Computed values

Formula	Space group	Functional	Bare Drude plasma energy [eV]	Smallest principal Drude plasma energy ħω_p [eV]	Energy of the lowest plasmon mode [eV]	Optical transparency window width ΔE above the plasmon [eV]	Solar-weighted absorptance of an optically thick sample [%]	Luminous transmittance T<sub>lum</sub> for a 10 nm thin film [%]
Zr<sub>3</sub>TaSe<sub>8</sub> (zirconium tantalum selenide)	R-3m, no. 166	r2SCAN+rVV10	2.48	1.32	0.83	0.26	64	39